First-principles data

When Al$_{5}$O$_{6}$(BO$_{3}$) [#36] is calculated with HSE, the theoretical direct band gap is 6.82 eV.

When Ag$_{2}$HgGeSeS$_{3}$ [#31] is calculated with r²SCAN, the formation energy is -0.28 eV atom⁻¹.

When the (10-14) surface of Fe4Zn [R-3m] is calculated with r²SCAN, the vacuum work function is 3.77 eV.

When orthorhombic CaMoO$_{3}$ is calculated with r²SCAN+U with independent particles and r²SCAN+U's gap, where absorption reaches 1 per μm (remark: by direct transitions alone, 0.22 eV above the indirect gap), the E(α = 1 μm⁻¹) is 1.48 eV.

We ran HSEsol on Li$_{2}$CdTiO$_{4}$ [#121] and found that its theoretical E$_{gap}$ is 4.54 eV.

We ran phonons alone in r²SCAN, at 300 K on antiperovskite La$_{3}$PbC and found that its electronic mean free path ℓ at T = 300 K calculated with r²SCAN is 2.8 nm.

When Zn3WN4 [Pmn21] is calculated with HSE06+D3, the V/N is 12.0 Å³/atom.

When TbFe4Al8 [I4/mmm] is calculated with r²SCAN (remark: 4f moments left out), the total magnetic moment per atom is 0.54 μB per atom.

When BiCo2O6 [P42/mnm] is calculated with r²SCAN, the formation energy is -0.99 eV atom⁻¹.

We ran r²SCAN+rVV10 on the (150) surface of CaNiIn4 [Cmcm] (no spin) and found that its E$_{surf}$ is 0.99 J m⁻².

We ran HSE on α-AgGaO$_{2}$ and found that its theoretical E$_{gap}$ is 2.03 eV. Measurements on it find a band gap of 2.38 eV (α, delafossite).

When the (10$\bar{1}$1) surface plane of HfTa$_{3}$C$_{2}$ [#164] is calculated with r²SCAN, the E$_{surf}$ is 2.60 J m⁻².

When Zn$_{2}$GeTe$_{4}$ [#82] is calculated with DD-r²SCANH with spin-orbit coupling, the theoretical E$_{gap}$ is 0.74 eV.

When HfAu$_{2}$Zn [#225] is calculated with r²SCAN, the shear modulus is 21 GPa and the tensile modulus is 61 GPa.

When Ga$_{4}$V$_{2}$O$_{9}$ [#165] is calculated with HSE, the theoretical direct band gap is 2.49 eV and the theoretical band-gap energy (incl. SOC) is 2.49 eV.

When Ca3Ti5O12 [R-3c] is calculated with r²SCAN+U (remark: without LO-TO splitting), the ω$_{max}$(Γ) is 839 1/cm.

We ran r²SCAN on Cu$_{2}$ZnGeSe$_{2}$S$_{2}$ [#31] and found that its theoretical E$_{P}$ at the smallest direct gap is 1.15 eV.

When ordered Mg$_{0.25}$Zn$_{0.75}$Te [#121] is calculated with a model fitted to full electron-phonon transport (PBEsol, on bands fitted to HSE06's, with spin-orbit coupling), the optimized power factor S²σ for electron doping (directional mean, model calibrated on full matrix elements) is 7.1 μW/(cm K²).

We ran Boltzmann equation in r²SCAN+U on Ni$_{18}$MnO$_{20}$ [#139] (remark: without scattering by spins) and found that its average lattice thermal conductivity at 300 K from the Boltzmann transport equation with r2SCAN+U is 18.67 W m⁻¹ K⁻¹.

When γ-CoV$_{2}$O$_{6}$ [#2] is calculated with r²SCAN+U, with HSE06's ε∞, the ε$_{s}$ is 15.1.

We ran GGA-PBEsol on full-Heusler Co$_{2}$MnSi and found that its mean spin polarisation of the phonon-limited current is 100 %, its phonon-limited current spin polarization P, maximized over direction is 100 %, its magnitude of the mean phonon-limited current spin polarization is 100 % and its electron-phonon resistivity at 300 K along the direction of highest conductivity is 10.57 μΩ-cm.

When SrCrO$_{4}$ [#14] is calculated with r²SCAN, the phonon thermal conductivity κ$_{ph}$ in the direction where it is highest, from the Boltzmann equation with r2SCAN at 300 K is 1.63 W m⁻¹ K⁻¹.

We ran r²SCAN on Sc$_{5}$SbSe$_{5}$ [#8] and found that its formation energy is -1.77 eV atom⁻¹.

When K$_{4}$ThO$_{4}$ [#2] is calculated with r²SCAN, the total magnetic moment per atom is 0.00 μB per atom.